DFT results

Q: What does PET-OMAD-S (machine-learned potential) give for MoGeSi in Pmc21 (remark: without LO-TO splitting)?
A: The highest optical phonon frequency at Γ is 426 cm^-1.